Relaxed structures from a DFT study of Zn on Si's site at the Frank partial of interstitial type in Si (Fd-3m)

They can include metastable forms and reference structures, such as a clean host or a free molecule. Learned potentials proposed many of the starting structures, and made any amorphous part.

The defect in the dipole's cell (Si623Zn), relaxed in r2SCAN with forces of up to 0.11 eV/Å left:
624
Lattice="20.0514 -20.3168 -0.0005 20.2121 20.3168 -0.0013 0 0 15.3992" pbc="T T T"
Si 25.359 -12.39 0.021
Si 18.646 -9.759 0.016
Si 14.124 -9.151 0
Si 20.894 -9.012 0.039
Si 14.139 -6.763 0.041
Si 25.578 6.778 0.047
Si 18.8 9.018 0.042
Si 25.583 9.171 0.004
Si 21.049 9.768 0.02
Si 14.334 12.399 0.022
Si 25.372 -10.046 0.059
Si 27.659 -9.519 0.103
Si 27.654 -7.135 0.119
Si 20.916 -6.664 0.08
Si 29.922 -6.558 0.131
Si 23.192 -5.981 0.101
Si 16.372 -5.892 0.067
Si 23.234 -3.612 0.142
Si 16.385 -3.514 0.119
Si 11.799 -2.813 0.12
Si 18.663 -2.735 0.13
Zn 27.924 2.74 0.145
Si 21.053 2.751 0.133
Si 23.338 3.524 0.127
Si 16.454 3.603 0.143
Si 23.341 5.905 0.071
Si 16.498 5.979 0.103
Si 9.776 6.56 0.133
Si 18.778 6.667 0.082
Si 12.042 7.14 0.121
Si 12.038 9.523 0.104
Si 14.323 10.055 0.06
Si 29.933 -4.161 0.176
Si 25.511 -2.908 0.17
Si 18.715 -0.363 0.195
Si 20.991 0.379 0.196
Si 14.167 2.894 0.17
Si 9.757 4.162 0.178
Si 25.529 -0.507 0.292
Si 14.176 0.473 0.281
Si 11.915 -0.295 0.426
Si 27.765 0.271 0.439
Si 8.298 -1.341 1.472
Si 31.355 1.37 1.456
Si 6.011 -1.137 1.597
Si 33.644 1.161 1.6
Si 35.827 -1.942 1.737
Si 33.717 -1.105 1.652
Si 5.952 1.125 1.657
Si 3.842 1.957 1.739
Si 37.803 1.982 1.73
Si 22.082 18.35 1.731
Si 19.934 19.159 1.748
Si 19.74 -19.146 1.75
Si 17.556 -15.993 1.829
Si 6.384 -4.77 1.84
Si 8.502 -3.638 1.839
Si 31.143 3.675 1.778
Si 33.286 4.781 1.821
Si 22.128 16.008 1.835
Si 24.117 -16.059 1.868
Si 19.753 -15.201 1.851
Si 13.082 -13.207 1.859
Si 26.442 -13.25 1.945
Si 19.752 -12.871 1.894
Si 15.264 -12.228 1.883
Si 21.988 -12.143 1.918
Si 15.274 -9.871 1.922
Si 10.807 -9.576 1.886
Si 17.501 -9.016 1.945
Si 10.857 -7.196 1.887
Si 33.326 -4.73 1.898
Si 35.622 -4.245 1.869
Si 6.362 4.741 1.898
Si 28.836 7.199 1.869
Si 22.198 9.027 1.948
Si 28.888 9.582 1.888
Si 24.425 9.888 1.924
Si 17.704 12.153 1.921
Si 24.43 12.244 1.886
Si 19.939 12.882 1.898
Si 26.613 13.221 1.864
Si 13.251 13.26 1.946
Si 19.934 15.214 1.854
Si 28.74 -10.439 2.032
Si 22.008 -9.808 1.961
Si 24.285 -9.183 1.987
Si 30.999 -7.495 2.041
Si 24.305 -6.821 2.023
Si 17.518 -6.654 1.988
Si 26.586 -6.205 2.05
Si 12.977 -6.031 1.969
Si 19.78 -5.881 2.008
Si 12.968 -3.594 2.035
Si 26.726 3.595 2.016
Si 19.921 5.891 2.01
Si 26.717 6.02 1.985
Si 13.109 6.206 2.049
Si 22.185 6.664 1.989
Si 15.39 6.826 2.024
Si 8.696 7.497 2.043
Si 15.41 9.189 1.988
Si 17.686 9.817 1.963
Si 10.957 10.442 2.032
Si 26.619 -3.802 2.084
Si 19.813 -3.517 2.052
Si 28.904 -3.171 2.149
Si 22.099 -2.788 2.069
Si 15.228 -2.735 2.051
Si 22.13 -0.41 2.129
Si 17.572 0.422 2.127
Si 17.6 2.799 2.07
Si 24.48 2.755 2.079
Si 10.792 3.156 2.137
Si 19.889 3.527 2.052
Si 13.072 3.799 2.085
Si 15.306 -0.34 2.179
Si 24.395 0.352 2.172
Si 28.792 -0.751 2.409
Si 10.877 0.717 2.426
Si 8.825 -0.071 3.334
Si 30.837 0.082 3.316
Si 5.032 -1.927 3.544
Si 34.639 1.944 3.54
Si 32.52 -1.577 3.573
Si 2.877 -1.158 3.646
Si 36.795 1.175 3.645
Si 7.153 1.595 3.576
Si 20.754 -18.341 3.679
Si 36.832 -1.141 3.66
Si 2.841 1.156 3.664
Si 34.501 4.238 3.736
Si 18.92 18.355 3.678
Si 20.829 -15.999 3.77
Si 23.047 -15.261 3.795
Si 16.461 -15.224 3.758
Si 16.431 -12.903 3.803
Si 23.078 -12.947 3.84
Si 18.644 -12.095 3.823
Si 11.956 -10.233 3.812
Si 9.707 -6.542 3.801
Si 5.18 -4.217 3.755
Si 9.728 -4.151 3.788
Si 32.247 -3.869 3.819
Si 7.444 3.881 3.82
Si 29.945 4.161 3.757
Si 29.984 6.557 3.789
Si 32.118 7.718 3.787
Si 27.74 10.247 3.811
Si 21.05 12.109 3.827
Si 27.786 12.612 3.794
Si 23.262 12.92 3.807
Si 16.614 12.958 3.842
Si 23.223 15.242 3.766
Si 16.641 15.272 3.797
Si 18.857 16.012 3.774
Si 25.359 -12.391 3.871
Si 25.372 -10.048 3.909
Si 18.649 -9.756 3.866
Si 14.115 -9.164 3.85
Si 20.897 -9.007 3.889
Si 14.134 -6.772 3.891
Si 20.922 -6.657 3.929
Si 16.368 -5.898 3.917
Si 23.334 5.907 3.921
Si 18.777 6.667 3.931
Si 25.565 6.798 3.887
Si 18.8 9.018 3.891
Si 25.576 9.185 3.859
Si 21.048 9.768 3.869
Si 14.323 10.055 3.91
Si 14.334 12.399 3.872
Si 27.659 -9.52 3.954
Si 27.654 -7.138 3.971
Si 29.923 -6.565 3.985
Si 23.201 -5.969 3.951
Si 29.935 -4.172 4.032
Si 23.244 -3.594 3.991
Si 16.382 -3.518 3.969
Si 25.53 -2.886 4.017
Si 11.799 -2.813 3.97
Si 18.659 -2.738 3.98
Si 18.71 -0.366 4.045
Si 20.984 0.377 4.044
Si 21.027 2.751 3.991
Si 27.863 2.837 3.962
Si 14.167 2.894 4.019
Si 23.3 3.524 3.974
Si 16.453 3.603 3.992
Si 9.758 4.162 4.028
Si 16.497 5.979 3.952
Si 9.776 6.561 3.983
Si 12.043 7.14 3.971
Si 12.038 9.523 3.954
Si 25.519 -0.464 4.125
Si 14.175 0.473 4.131
Si 11.915 -0.296 4.276
Si 27.778 0.308 4.26
Si 8.298 -1.341 5.322
Si 31.372 1.351 5.305
Si 6.011 -1.137 5.446
Si 33.661 1.155 5.444
Si 33.724 -1.11 5.5
Si 5.952 1.126 5.506
Si 19.741 -19.145 5.6
Si 35.834 -1.944 5.586
Si 3.841 1.957 5.589
Si 37.804 1.982 5.58
Si 22.081 18.351 5.581
Si 19.933 19.16 5.598
Si 24.118 -16.059 5.717
Si 17.558 -15.993 5.676
Si 19.754 -15.2 5.699
Si 13.081 -13.205 5.708
Si 19.754 -12.87 5.744
Si 15.263 -12.229 5.732
Si 10.808 -9.577 5.736
Si 10.857 -7.196 5.736
Si 6.384 -4.769 5.689
Si 33.328 -4.73 5.747
Si 35.623 -4.247 5.719
Si 8.502 -3.637 5.689
Si 31.18 3.654 5.66
Si 6.363 4.741 5.748
Si 33.302 4.783 5.673
Si 28.838 7.207 5.727
Si 28.887 9.589 5.736
Si 24.427 12.25 5.74
Si 19.939 12.883 5.747
Si 26.612 13.221 5.714
Si 19.934 15.214 5.704
Si 22.127 16.009 5.684
Si 26.442 -13.25 5.795
Si 21.989 -12.141 5.768
Si 15.274 -9.872 5.772
Si 22.01 -9.806 5.81
Si 24.286 -9.18 5.836
Si 17.501 -9.015 5.795
Si 17.519 -6.654 5.837
Si 12.977 -6.032 5.819
Si 26.716 6.043 5.816
Si 22.181 6.667 5.839
Si 22.195 9.029 5.8
Si 15.41 9.189 5.837
Si 17.686 9.817 5.813
Si 24.42 9.895 5.777
Si 17.704 12.153 5.77
Si 13.252 13.259 5.796
Si 28.74 -10.44 5.883
Si 31.001 -7.497 5.894
Si 24.308 -6.816 5.872
Si 26.589 -6.199 5.898
Si 19.781 -5.879 5.858
Si 26.623 -3.791 5.933
Si 12.967 -3.595 5.885
Si 19.814 -3.516 5.901
Si 22.101 -2.786 5.919
Si 15.227 -2.736 5.901
Si 24.467 2.748 5.903
Si 17.591 2.798 5.925
Si 19.876 3.528 5.908
Si 26.73 3.604 5.888
Si 13.071 3.799 5.935
Si 19.917 5.892 5.862
Si 13.109 6.205 5.899
Si 15.39 6.826 5.874
Si 8.696 7.496 5.893
Si 10.958 10.44 5.884
Si 28.902 -3.148 5.986
Si 22.126 -0.409 5.976
Si 15.304 -0.341 6.029
Si 17.57 0.422 5.977
Si 24.393 0.351 6.026
Si 10.792 3.155 5.987
Si 28.805 -0.707 6.265
Si 10.877 0.717 6.276
Si 8.825 -0.071 7.184
Si 30.854 0.086 7.177
Si 5.032 -1.926 7.393
Si 32.527 -1.579 7.423
Si 7.152 1.595 7.427
Si 34.64 1.941 7.391
Si 20.754 -18.341 7.53
Si 2.876 -1.159 7.497
Si 36.833 -1.142 7.511
Si 2.841 1.155 7.514
Si 36.797 1.173 7.494
Si 18.92 18.354 7.529
Si 20.832 -15.999 7.618
Si 23.049 -15.26 7.643
Si 16.466 -15.225 7.607
Si 5.179 -4.216 7.604
Si 9.727 -4.151 7.637
Si 29.964 4.163 7.617
Si 34.509 4.234 7.588
Si 29.987 6.557 7.643
Si 32.121 7.719 7.637
Si 27.785 12.612 7.643
Si 23.222 15.246 7.617
Si 16.642 15.272 7.647
Si 18.858 16.011 7.624
Si 16.432 -12.903 7.652
Si 23.079 -12.946 7.689
Si 25.36 -12.39 7.72
Si 18.644 -12.095 7.672
Si 11.956 -10.232 7.663
Si 18.65 -9.755 7.716
Si 14.116 -9.163 7.7
Si 20.898 -9.006 7.738
Si 14.135 -6.771 7.741
Si 9.707 -6.543 7.651
Si 32.248 -3.869 7.668
Si 7.443 3.881 7.67
Si 25.566 6.787 7.74
Si 18.798 9.019 7.742
Si 25.579 9.18 7.702
Si 21.046 9.769 7.72
Si 27.741 10.246 7.662
Si 21.049 12.11 7.678
Si 14.335 12.399 7.721
Si 23.259 12.926 7.658
Si 16.615 12.957 7.692
Si 25.374 -10.046 7.759
Si 27.66 -9.518 7.803
Si 27.654 -7.134 7.82
Si 20.923 -6.655 7.779
Si 29.921 -6.554 7.831
Si 23.202 -5.967 7.801
Si 16.369 -5.897 7.766
Si 23.245 -3.591 7.841
Si 16.383 -3.517 7.819
Si 11.799 -2.814 7.82
Si 18.661 -2.737 7.83
Si 21.037 2.75 7.834
Si 27.893 2.827 7.818
Si 23.317 3.528 7.824
Si 16.448 3.603 7.845
Si 23.332 5.909 7.77
Si 16.496 5.979 7.803
Si 9.776 6.56 7.833
Si 18.776 6.668 7.783
Si 12.043 7.138 7.821
Si 12.039 9.52 7.804
Si 14.323 10.055 7.76
Si 29.934 -4.153 7.877
Si 25.532 -2.883 7.869
Si 18.711 -0.365 7.894
Si 20.987 0.377 7.895
Si 14.163 2.894 7.871
Si 9.757 4.162 7.878
Si 25.517 -0.461 7.98
Si 14.175 0.473 7.982
Si 11.914 -0.296 8.126
Si 27.778 0.307 8.125
Si 8.297 -1.341 9.171
Si 31.377 1.355 9.166
Si 6.01 -1.137 9.296
Si 33.665 1.154 9.298
Si 35.833 -1.945 9.438
Si 33.723 -1.11 9.354
Si 5.952 1.126 9.357
Si 3.841 1.957 9.439
Si 37.803 1.981 9.431
Si 22.081 18.351 9.432
Si 19.932 19.159 9.449
Si 19.739 -19.146 9.45
Si 17.567 -15.993 9.524
Si 19.76 -15.2 9.547
Si 6.383 -4.768 9.539
Si 8.502 -3.637 9.538
Si 31.192 3.657 9.52
Si 33.312 4.786 9.522
Si 22.127 16.01 9.536
Si 24.116 -16.059 9.567
Si 26.442 -13.25 9.644
Si 13.084 -13.203 9.559
Si 19.756 -12.869 9.593
Si 15.266 -12.227 9.58
Si 21.99 -12.141 9.617
Si 15.275 -9.871 9.621
Si 10.81 -9.575 9.587
Si 17.503 -9.014 9.644
Si 10.858 -7.194 9.585
Si 33.328 -4.73 9.597
Si 35.624 -4.247 9.568
Si 6.361 4.741 9.597
Si 28.843 7.21 9.58
Si 22.196 9.028 9.649
Si 28.889 9.591 9.587
Si 24.421 9.894 9.621
Si 17.704 12.153 9.621
Si 24.427 12.249 9.585
Si 19.938 12.883 9.599
Si 26.611 13.222 9.562
Si 13.252 13.259 9.645
Si 19.934 15.214 9.554
Si 28.74 -10.44 9.731
Si 22.011 -9.805 9.66
Si 24.287 -9.179 9.685
Si 31 -7.497 9.738
Si 24.308 -6.815 9.722
Si 17.52 -6.653 9.687
Si 26.59 -6.198 9.748
Si 12.978 -6.031 9.669
Si 19.782 -5.878 9.707
Si 12.968 -3.594 9.735
Si 26.737 3.61 9.728
Si 19.919 5.891 9.711
Si 26.722 6.047 9.672
Si 13.109 6.206 9.75
Si 22.183 6.665 9.692
Si 15.389 6.826 9.724
Si 8.695 7.496 9.742
Si 15.41 9.189 9.688
Si 17.685 9.818 9.664
Si 10.957 10.441 9.73
Si 26.624 -3.79 9.785
Si 19.815 -3.515 9.751
Si 28.904 -3.146 9.837
Si 22.104 -2.785 9.771
Si 15.228 -2.735 9.75
Si 22.127 -0.408 9.828
Si 17.573 0.422 9.828
Si 24.476 2.749 9.759
Si 17.597 2.799 9.771
Si 10.791 3.155 9.838
Si 19.886 3.528 9.754
Si 13.07 3.799 9.786
Si 15.306 -0.34 9.879
Si 24.394 0.352 9.882
Si 28.803 -0.705 10.132
Si 10.877 0.717 10.126
Si 8.825 -0.071 11.034
Si 30.852 0.097 11.039
Si 5.032 -1.927 11.243
Si 34.639 1.944 11.247
Si 32.521 -1.577 11.275
Si 2.877 -1.158 11.347
Si 36.795 1.173 11.346
Si 7.153 1.595 11.276
Si 20.753 -18.341 11.38
Si 36.832 -1.143 11.363
Si 2.84 1.156 11.364
Si 34.526 4.238 11.431
Si 18.919 18.354 11.38
Si 20.829 -15.999 11.471
Si 23.047 -15.261 11.495
Si 16.479 -15.222 11.452
Si 16.436 -12.901 11.5
Si 23.078 -12.947 11.539
Si 18.647 -12.093 11.521
Si 11.959 -10.229 11.513
Si 14.118 -9.161 11.549
Si 9.707 -6.54 11.5
Si 5.18 -4.217 11.455
Si 9.728 -4.149 11.486
Si 32.247 -3.869 11.517
Si 7.442 3.881 11.519
Si 29.973 4.166 11.47
Si 29.993 6.56 11.499
Si 32.125 7.723 11.486
Si 25.578 9.188 11.548
Si 27.74 10.251 11.511
Si 21.05 12.109 11.527
Si 27.785 12.616 11.492
Si 23.262 12.92 11.508
Si 16.614 12.958 11.543
Si 23.223 15.242 11.466
Si 16.641 15.272 11.497
Si 18.857 16.011 11.474
Si 25.358 -12.391 11.57
Si 25.372 -10.047 11.608
Si 18.651 -9.754 11.565
Si 20.899 -9.005 11.587
Si 14.136 -6.77 11.59
Si 20.924 -6.655 11.629
Si 16.369 -5.896 11.616
Si 23.338 5.908 11.623
Si 18.777 6.667 11.633
Si 25.568 6.8 11.591
Si 18.8 9.018 11.592
Si 21.048 9.769 11.571
Si 14.322 10.055 11.61
Si 14.334 12.399 11.571
Si 27.659 -9.519 11.652
Si 27.654 -7.137 11.669
Si 29.922 -6.563 11.675
Si 23.203 -5.967 11.651
Si 29.935 -4.17 11.722
Si 23.247 -3.592 11.693
Si 16.384 -3.516 11.668
Si 25.533 -2.883 11.722
Si 11.799 -2.812 11.669
Si 18.662 -2.736 11.68
Si 18.715 -0.364 11.745
Si 20.992 0.378 11.749
Si 21.044 2.75 11.683
Si 27.892 2.84 11.672
Si 14.167 2.894 11.72
Si 23.327 3.526 11.682
Si 16.454 3.603 11.694
Si 9.756 4.162 11.728
Si 16.497 5.979 11.653
Si 9.776 6.56 11.682
Si 12.042 7.14 11.671
Si 12.037 9.523 11.653
Si 25.518 -0.461 11.836
Si 14.176 0.473 11.831
Si 11.915 -0.295 11.976
Si 27.775 0.308 11.992
Si 8.298 -1.341 13.021
Si 31.364 1.373 13.03
Si 6.011 -1.137 13.146
Si 33.717 -1.107 13.205
Si 5.952 1.125 13.206
Si 33.652 1.159 13.151
Si 19.738 -19.146 13.3
Si 35.827 -1.944 13.289
Si 3.841 1.957 13.289
Si 37.801 1.982 13.282
Si 22.081 18.35 13.281
Si 19.933 19.159 13.299
Si 24.116 -16.059 13.417
Si 17.557 -15.993 13.379
Si 19.753 -15.201 13.4
Si 13.091 -13.199 13.407
Si 19.752 -12.87 13.444
Si 15.27 -12.224 13.428
Si 10.81 -9.57 13.436
Si 10.858 -7.191 13.435
Si 6.384 -4.77 13.39
Si 33.326 -4.73 13.447
Si 35.622 -4.246 13.418
Si 8.502 -3.638 13.389
Si 31.21 3.682 13.379
Si 6.361 4.741 13.448
Si 33.327 4.791 13.358
Si 28.845 7.219 13.432
Si 28.891 9.596 13.435
Si 24.43 12.244 13.437
Si 19.939 12.882 13.448
Si 26.613 13.22 13.414
Si 19.934 15.214 13.404
Si 22.128 16.008 13.385
Si 26.441 -13.25 13.494
Si 21.988 -12.142 13.467
Si 15.277 -9.868 13.47
Si 22.009 -9.808 13.51
Si 24.285 -9.182 13.535
Si 17.504 -9.013 13.493
Si 17.521 -6.652 13.537
Si 12.979 -6.028 13.518
Si 26.728 6.047 13.512
Si 22.186 6.665 13.543
Si 22.198 9.027 13.498
Si 15.41 9.189 13.537
Si 17.686 9.817 13.513
Si 24.425 9.887 13.476
Si 17.704 12.153 13.47
Si 13.251 13.26 13.495
Si 28.739 -10.439 13.581
Si 30.999 -7.494 13.59
Si 24.306 -6.82 13.572
Si 26.587 -6.201 13.596
Si 19.782 -5.878 13.557
Si 26.627 -3.796 13.636
Si 12.968 -3.593 13.584
Si 19.816 -3.514 13.6
Si 22.103 -2.785 13.621
Si 15.229 -2.734 13.6
Si 17.601 2.799 13.621
Si 24.514 2.753 13.611
Si 19.891 3.527 13.605
Si 26.771 3.638 13.574
Si 13.071 3.799 13.635
Si 19.922 5.891 13.561
Si 13.109 6.206 13.599
Si 15.39 6.826 13.574
Si 8.695 7.497 13.592
Si 10.957 10.442 13.581
Si 28.914 -3.16 13.673
Si 22.139 -0.406 13.681
Si 15.306 -0.339 13.728
Si 17.573 0.422 13.677
Si 24.409 0.35 13.746
Si 10.792 3.155 13.687
Si 28.783 -0.743 13.993
Si 10.877 0.717 13.976
Si 8.825 -0.071 14.884
Si 30.825 0.092 14.883
Si 5.032 -1.927 15.093
Si 32.511 -1.572 15.124
Si 7.153 1.595 15.126
Si 34.635 1.943 15.097
Si 20.754 -18.341 15.229
Si 2.877 -1.159 15.196
Si 36.831 -1.142 15.211
Si 2.841 1.155 15.213
Si 36.792 1.173 15.196
Si 18.919 18.354 15.228
Si 20.829 -15.998 15.321
Si 23.047 -15.26 15.345
Si 16.461 -15.226 15.31
Si 5.18 -4.217 15.304
Si 9.728 -4.151 15.337
Si 29.928 4.229 15.262
Si 34.502 4.235 15.291
Si 30.032 6.579 15.34
Si 32.14 7.751 15.334
Si 27.786 12.611 15.344
Si 23.224 15.242 15.315
Si 16.64 15.273 15.347
Si 18.857 16.011 15.324
Si 16.429 -12.905 15.353
Si 23.077 -12.946 15.389
Si 18.642 -12.098 15.372
Si 11.97 -10.213 15.362
Si 9.708 -6.543 15.351
Si 32.248 -3.866 15.368
Si 7.443 3.881 15.369
Si 27.742 10.245 15.363
Si 21.051 12.109 15.377
Si 23.262 12.921 15.357
Si 16.614 12.958 15.392
